formula, space group, method, distance to the next valence band [eV]
LiKCs2Te2, "Ibam, orthorhombic", r2SCAN+rVV10, 0.00
defect stannite zinc gallium sulfide, -, r²SCAN, 0.00